Calculated properties

r2SCAN meta-GGA predicts that the (11-20) surface of Hf3ZrBi2As2 (space group P3m1) (9.8 Å film) has a surface energy γ of 1.4 J/m2. MACE-MPA-0 (machine-learned potential) predicts that the (101) surface of CdO (space group I4/m) (10.4 Å film) has a surface energy γ of 0.4 J/m2. In the lab, CdO (Fm-3m) shows a mean surface energy of 0.5 J/m² (rough surface enthalpy from heat of dissolution of powder, heat of solution calorimetry). GGA-PBEsol predicts that the (11-20) surface of Hf2CSi (space group P63/mmc) (8.1 Å film) has a surface energy γ of 2.5 J/m2. r2SCAN meta-GGA predicts that the (100) surface of FrCdP (space group P4/nmm) (15.7 Å film) has a surface energy γ of 0.4 J/m2. r2SCAN+rVV10 predicts that the trigonal CsInVCl6 (11-20) surface (space group P312) (slab thickness = 9.8 Å) (remark: not the ground state; doubtful: the cell's symmetry or starting geometry may have kept it from a lower structure) has a surface energy γ of 0.4 J/m2. PET-OMat-S (machine-learned potential) gives the tetragonal CoPt2 (110) surface (space group I4/mmm) (slab thickness = 9.6 Å) a surface energy γ of 2.2 J/m2. HSE06 hybrid DFT predicts that the monoclinic FePt3Ga (001) surface (space group C2/c) (slab thickness = 6.6 Å) (remark: doubtful: it includes the strain energy of another functional's geometry) has a surface energy γ of 1.5 J/m2. HISS+SOC gives the rhombohedral BaAgZn2 (11-20) surface (space group R-3m) (slab thickness = 4.5 Å) (remark: doubtful: it includes the strain energy of another functional's geometry) a surface energy γ of 0.6 J/m2. r2SCAN+D3(BJ) predicts that the monoclinic ScO2 (010) surface (space group C2/m) (slab thickness = 6.7 Å) has a surface energy γ of 1.8 J/m2. GGA-PBEsol gives the cubic Nb2VMo (110) surface (space group Fm-3m) (slab thickness = 6.7 Å) a surface energy γ of 2.7 J/m2. r2SCAN+rVV10 gives the rhombohedral NiAg2Cu4 (11-20) surface (space group R3m) (slab thickness = 6.6 Å) (remark: doubtful: it includes the strain energy of another functional's geometry) a surface energy γ of 1.6 J/m2. HSE06 hybrid DFT predicts that the hexagonal Mo2CSi (11-20) surface (space group P-6m2) (slab thickness = 8.9 Å) (remark: doubtful: it includes the strain energy of another functional's geometry) has a surface energy γ of 2.6 J/m2. GGA-PBEsol predicts that the (110) surface of HfTa5Mo4 (space group P4/mmm) (6.8 Å film) has a surface energy γ of 2.8 J/m2. HSE03 gives the monoclinic FePtNi (001) surface (space group C2) (slab thickness = 10.6 Å) (remark: doubtful: it includes the strain energy of another functional's geometry) a surface energy γ of 1.7 J/m2. MEAM (force field) gives the CsCl-type PtAl (110) surface (slab thickness = 6.5 Å) a surface energy γ of 1.9 J/m2. rigid-ion Morse (force field) gives the orthorhombic NiTi2O5 (001) surface (space group Cmcm) (slab thickness = 4.9 Å) a surface energy γ of 1.5 J/m2.